[B3LYP-D4/C-PCM with no outer waters] aqueous [Cu(C2HO4)(H2O)5]⁺, octahedral, doublet, ligand bound by 1 carboxyl O, protonated at carboxyl O; ligand, in any protonation state: oxalate: bond distance between the copper centre and the carboxyl O donor atom = 1.983 angstrom, min. Cu–water bond length = 2.023 angstrom, maximum Cu–O(water) bond length = 2.346 angstrom
[RPBE] single Ir atom adsorbed on Ag(111), not reacted with the substrate (remark: the same calculation in r2SCAN+rVV10 missed its lab check): adatom binding energy E_b, free-atom reference (positive = bound) = 2.59 eV
[harmonic transition-state theory on rev-vdW-DF2] loss of the CH₃NC(CH₃)NCH₂ ligand from adsorbed Ir(CH₃NC(CH₃)NCH₂)(CO)₂, giving Ir(CO)₂* + CH₃NC(CH₃)NCH₂*, on Ir(111) (remark: this method missed its lab check on barriers): log10 of the rate constant of the forward reaction in s⁻¹ at 200 °C = 9.3, log10 of the rate constant of the forward reaction in s⁻¹ at 300 °C = 9.9, log10 of the rate constant of the forward reaction in s⁻¹ at 400 °C = 10.2, log10 k_b (s⁻¹ per site, unit coverages) at 300 °C = 7.4
[RPBE at r²SCAN's lattice] bixbyite indium sesquioxide, defect pair of interstitial O and interstitial O (Oᵢ–Oᵢ), C1-symmetric defect with net charge 0: d_min(O–O) at the defect = 1.496 angstrom, bond length O-O (the 2nd shortest at the defect) = 1.499 Å
[r²SCAN with half a core hole] low-density amorphous InGaZnO₄ (4.75 g/cm³), O atom (of a hydroxyl; neighbours Zn at 2.02 Å (which has 4 O), Zn at 2.12 Å (4 O), In at 2.15 Å (5 O); H at 0.978 Å; 0.98 Å from the defect) at interstitial H (charge +1; as a hydroxyl; nearest metals Zn at 2.3 Å, Zn at 2.4 Å, In at 2.6 Å, Zn at 2.7 Å and Ga at 2.9 Å), convolved with a 1 eV broadening function, energies calibrated on the observed peak of ZnO (remark: not checked against measurements; a learned potential made the glass): maximum cross-section σ_max of the 1st of 3 O K-edge absorption peaks = 1.08 Mb, σ_abs at O K-edge peak 2 of 3 = 1.27 Mb, O K-edge XAS peak height (absolute cross section, 3rd of 3 peaks) = 0.61 Mb
[DFT (PBEsol)] O_i defect in a TiN(001)/a-ZrO₂/TiN(001) capacitor stack with an added O areal density of 5.2 nm⁻², 1.7 Å from the outermost atomic plane of the electrode at interface 2, 8.6×10¹³ cm⁻² (remark: one site in one model; includes a wider rearrangement of the stack; not checked against measurements): formation energy at the metal gate Fermi level, chemical potential from O₂ molecules = -1.32 eV
[r2SCAN meta-GGA] indium gallium oxide (amorphous, 3 In per 1 Ga), In atom (with a share of the trapped electrons; neighbours O at 2.08, 2.11, 2.29 and 2.32 Å; nearest metal In at 2.84 Å; 2.73 Å from the defect) at interstitial H (charge -1; as a hydroxyl; nearest metals In at 2.6 Å, In at 2.6 Å, In at 2.7 Å, Ga at 2.8 Å and Ga at 2.9 Å) (remark: such values missed their lab check, which had only other elements; a learned potential made the glass; it may ionize in a larger cell; metals trap two of the electrons, and in HSE06 such forms are almost never as stable as charge +1): QCC C_Q for In-115 = 282 MHz, η (EFG) = 0.70
[PBE0-D3(BJ)//ωB97X-D3(BJ)] gas-phase dissociative electron attachment e⁻ + GeH3Ph → GeH3 + Ph⁻ (remark: not checked against measurements): thermochemical onset at 0 K = 2.70 eV
[r²SCAN + T-matrix] zinc-blende GeSi, Mg-on-Si substitution (Mg_Si), ordered approximant, net defect charge -2 e (remark: not checked against measurements; the change in the bonds probably reaches beyond the atoms calculated; the real, disordered material conducts heat much less well): phonon frequency at the scattering resonance = 2.3 THz
[BEEF-vdW on rescaled rev-vdW-DF2 geometries] single manganese atom substituted into the copper lattice 2.1 Å beneath the (111) face (remark: the same calculation in rev-vdW-DF2 missed its lab check on pure metals): Mn-for-Cu replacement energy relative to a single Mn atom in vacuum and solid Cu = -2.95 eV, E_segr from a like site at 4.1 Å depth to this site (negative if exothermic) = 0.03 eV
[DFT (PBEsol)] theta-tantalum mononitride, Co-on-Ta substitution (Co_Ta) (remark: not checked against measurements): lowest principal elastic dipole moment (positive sign: defect expands the lattice) = -9.4 eV, intermediate principal elastic dipole component (sign convention: positive = expansive) = -5.3 eV, largest principal value of the elastic dipole tensor (positive for lattice expansion) = -5.3 eV
[PBE0-D3(BJ)//ωB97X-D3(BJ)] gaseous SeH(OMe), name: hydrido(methoxo)selenium (remark: not checked against measurements): vertical ionization energy = 9.16 eV, first adiabatic ionization energy = 8.60 eV, adiabatic electron affinity = 0.67 eV, anion vertical electron detachment energy (VEDE) = 2.18 eV
[binary-encounter-Bethe (BEB) theory on Hartree-Fock orbitals with an ωB97M-V threshold] gaseous AlH2(SiMe3), name: dihydrido(trimethylsilyl)aluminium (remark: not checked against measurements): total electron ionization cross section at 10 eV = 0.312 Å², total electron ionization cross section at 12 eV = 0.962 Å², total electron ionization cross section at 15 eV = 2.71 Å², total electron ionization cross section at 20 eV = 6.85 Å², total electron ionization cross section at 30 eV = 12.2 Å², total electron ionization cross section at 50 eV = 15.9 Å²
[r²SCAN+rVV10] Cl-adsorbed Al(111) (θ = 14.5 Cl/nm², initially adsorbate-free surface), 0.83 nm² slab cell (remark: a rebuilt layer, which a real surface needn't reach; this method missed its lab check on level shifts): Φ = 5.74 eV, shift in work function (ΔΦ) caused by the surface modification = 1.55 eV
[r²SCAN+rVV10] a vacancy of O at the 180° domain wall on (100) in polar orthorhombic (Pca21) ZrO2, with the tetragonal pattern reversed and the polar layers in register, charge 0, defect at (0.25, 0.75, 0.25) of the non-polar parent's cell, 3-fold O site, one defect per 51 Å² of wall, wall moving with oxygen crossing the cation plane (remark: not checked against measurements; the wall slides freely from some places): overall migration barrier of the domain wall past the defect in the easier direction = 0.405 eV, largest overall uphill energy for the domain wall to get past the defect, harder of the two directions = 0.439 eV
[r²SCAN on r²SCAN+rVV10 geometries] bare Rh(111), intact adsorbed SiMe3(NMe2), coverage 1.01 per nm²: work function with the adsorbate present = 3.65 eV
[rev-vdW-DF2] hydroxylated (1̄11)-oriented monoclinic HfO₂ surface with 2.3 × 10¹⁴ terminal and 2.3 × 10¹⁴ bridging OH per cm², band of the Hf-Cl stretch of Cl bonded to Hf (one mode per cell) at the reacting site after the step O-H* + O-HfCl3* → (O)2HfCl2* + HCl (earlier: HfCl4 binds at O-H and loses Cl as HCl), 1.3 nm² per periodic cell (remark: the product may have lower forms): average bond length for the stretching mode = 2.357 angstrom
[scalar-relativistic r²SCAN] isolated neutral K–Re atom pair, lowest state identified, spin-unrestricted SCF: expectation value of S² at a separation of 2.2 Å = 6.08, expectation value of S² at a separation of 2.4 Å = 6.08, expectation value of S² at a separation of 2.6 Å = 6.11, expectation value of S² at a separation of 2.8 Å = 6.15
[r2SCAN meta-GGA] diamond cubic Si in Fd-3m, interstitial C next to interstitial O, charge 0, Cs symmetry, local vibrational mode: the 3rd highest of 5: change in harmonic vibrational frequency upon ¹⁸O labeling of the ¹⁶O atom of the defect = -35.0 cm⁻¹
[r2SCAN meta-GGA] Al8Mo3 in C2/m, Al vacancy, cell with β = 101° (remark: this method missed its lab check on diffusion in compounds; the path runs obliquely to this direction): migration barrier along c = 1.15 eV, defect formation energy plus migration barrier along the c axis, stoichiometric crystal at 300 °C = 3.28 eV
[r²SCAN+rVV10] polar orthorhombic (Pca21) ZrO₂ with Y on 6.25% of the cation sites and compensating vacancies on 1.56% of the O sites, Zr₃₀Y₂O₆₃ SQS (one configuration), (001) film strained biaxially by 0%, collective polarization reversal, o-t-o path (remark: this method missed its lab check; real films switch at far lower fields): intrinsic coercive field for forward switching, from the steepest slope of the energy path = 7.7 MV/cm, ideal coercive field from the steepest point of the switching energy profile, backward = 5.4 MV/cm
[DD-PBE0] fluorine incorporated in place of oxygen in an amorphous oxide of In, Ga and Zn in the atomic ratio 1:3:6, site-averaged, E_F at the CBM, relative to ½F₂ and ½O₂ (remark: a learned potential made the glass; not checked against measurements): formation energy in charge state +1 = -0.06 eV
[r²SCAN+rVV10//rev-vdW-DF2] CCC* + C* formation from the star isomer of C4* on the Si-terminated (111) surface of NiSi₂, star-C4: three bare carbon atoms around a fourth (remark: not checked against measurements; the surface itself rearranges): energy change of the surface reaction, each species adsorbed on its own = -0.50 eV
[optB88-vdW//rev-vdW-DF2] SiH3Cl adsorbed on Si-terminated tetragonal MoSi2(112) precovered with 19.4 Mo per nm², 1.24 nm² cell (remark: the same calculation in rev-vdW-DF2 missed its lab check on clean surfaces; an adsorbed state may be short-lived; it may split as it lands): adsorption energy E_ads (negative = bound) = -0.95 eV
[DFT (PBEsol)] non-polar orthorhombic (Pbcn) HfO₂ with Si on 6.25% of the cation sites and uncompensated vacancies on 1.56% of the O sites, 0 GPa, Hf₃₀Si₂O₆₃ quasirandom supercell, single configuration (remark: not checked against measurements): ΔE relative to the polar Pca2_1 phase = 49.0 meV per formula unit
[ωB97X-D3(BJ)] gaseous MoO2FCl, name: chlorofluorodioxomolybdenum: Mo(center)–O(ligand) distance = 1.657 angstrom, Mo–F separation = 1.841 angstrom, Mo–Cl separation = 2.244 angstrom, Cl–Mo–F interatomic angle = 111 degrees, Cl–Mo–O interatomic angle = 109 degrees, F–Mo–O interatomic angle = 110 degrees
[PBEsol ΔSCF on r²SCAN+rVV10 geometries] (101) surface of α-cristobalite SiO₂ with a single-silanol density of 4.9 nm⁻², C atom (in C6H18N3Sn; bonded to 3 H and N; one of 6 alike) of the adsorbed product of the step O-H* + Sn(NMe2)4 → O-Sn(NMe2)3* + HNMe2, θ = 0.61 nm⁻² (remark: not checked against measurements; the product may have lower forms): C 1s core-level shift relative to C bonded to 3 H and N in gas-phase Sn(NMe2)4 = 0.39 eV
[rev-vdW-DF2] the reaction CH3CH(CH3)OH* → CH3CH(CH3)O* + H* on N/Ti-terminated TiN(100) (remark: not checked against measurements): energy change of the surface reaction, each species adsorbed on its own = -0.22 eV
[LAK on r²SCAN geometries] amorphous Ga₂O₃, O atom (bonded to 3 Ga; 3.65 Å from the defect) at an O vacancy (charge 0; the missing O was bonded to 3 Ga; nearest metals Ga at 1.4 Å, Ga at 1.5 Å, Ga at 2.3 Å, Ga at 3.2 Å and Ga at 3.6 Å) (remark: such values missed their lab check; a learned potential made the glass): ¹⁷O quadrupole coupling constant (C_Q) = 5.18 MHz
[CCSD(T)//ωB97X-D3(BJ)] gas-phase dissociation CF3C≡CH → CF3CC + H, parent molecule: 3,3,3-trifluoropropyne (remark: not checked against measurements): BDE(0 K) = 5.76 eV
[optB88-vdW//rev-vdW-DF2] splitting of surface-bound SiH₃Cl into adsorbed SiH₃ and one chlorine adatom on the silicon-terminated (111) face of C54-structure TiSi₂ precovered with 8.8 extra silicon atoms per square nanometer, slab cell with a surface area of 1.36 nm² (remark: the same calculation in rev-vdW-DF2 missed its lab check on clean surfaces' barriers): activation barrier relative to the adsorbed reactant = 0.69 eV, reverse E_a relative to isolated adsorbed products = 1.09 eV, E_a,app (from the gas-phase reactant) = 0.29 eV
[rev-vdW-DF2] dissociation of adsorbed HfNI into adsorbed HfN and I on Hf/N-terminated HfN(100) (remark: this method puts whole depositions too far uphill; the program warned about an electronic state): energy change of the surface reaction, each species adsorbed on its own = 0.33 eV